Task: estimate the r2SCAN result for a two-dimensional (2D) nanosheet of GeBi$_{2}$Te$_{4}$ (remark: doubtful).
Answer: electron affinity 4.11 eV

Task: estimate the PBEsol result for CuNiCo (space group Imm2, #44).
Answer: cell parameter a 2.459 Å, length of lattice vector b 3.520 Å, lattice parameter c 7.412 Å, mass density 9.378 g/cm^3, nearest-neighbor distance averaged over all atoms 2.450 Å and average distance between Co and its 12 nearest neighbours 2.471 Å